K3SbO3 (P213, #198), temperature: 300 K / r²SCAN / frequency at which the normalised accumulated lattice thermal conductivity for 100 nm crystallites reaches 50%: 32 cm-1 / frequency at which the normalised accumulated lattice thermal conductivity for 100 nm crystallites reaches 90%: 112 cm-1
CdGaSbS (R3m, #160) / HSE / electronic dielectric constant: 8.51 / optical refractive index: 2.92 / birefringence: 0.209 / optical reflectivity at photon energies below E_g: 0.240 / electronic polarizability volume: 18.3 Å³ per formula unit
La2Se3 (Pnma), at 600 K / r2SCAN+rVV10 / third-order anharmonic force in classically sampled thermal configurations as a percent of the harmonic force: 23 / four-phonon share of heat-carrying phonon scattering in per cent: 12 / coherences' conductivity κ_C as a percentage of total lattice thermal conductivity: 20
monoclinic β-molybdic anhydride / r²SCAN / dominant Raman mode frequency: 856 cm-1 / percentage share of the strongest Raman line in the spectrum's area: 52 / scattering efficiency of the strongest Raman line: 5000 ×10⁻⁹ per cm per sr / total Raman efficiency S_tot: 9700 ×10⁻⁹ per cm per sr / orientationally averaged clamped-ion permittivity: 5.28 [expt.: MoO3 (Pnma): electronic permittivity = 5.31]
NaNdFeWO6 (P21, #4) / r2SCAN+U (remark: 4f levels left out) / E_hull: 0.0 meV per atom / density: 6.89 g/cc / net magnetisation without the 4f contribution: 0.00 μB per formula unit
Au3SbS3 (R3c, #161), temperature: 300 K / r²SCAN / third-order anharmonic force in classically sampled thermal configurations as a percent of the harmonic force: 20 / four-phonon share of heat-carrying phonon scattering in per cent: 28 / coherences' conductivity κ_C as a percentage of total lattice thermal conductivity: 8
gallium(III) fluoride (GaF3) (Cmcm, #63) / r²SCAN / ω_max: 671 cm-1 / highest Γ-point LO phonon wavenumber: 661 cm-1 / phonon band center: 313 cm-1 / Debye characteristic temperature from the first moment of the phonon spectrum: 601 K / largest phonon DOS gap: 8 cm-1 / ZPVE: 58.3 meV per atom
ikunolite (Bi4S3) / r2SCAN+rVV10 / phonon band center: 117 cm-1 / Debye characteristic temperature from the first moment of the phonon spectrum: 225 K / largest phonon DOS gap: 0 cm-1 / ZPVE: 21.8 meV per atom / c_V(298 K): 0.181 J/g·K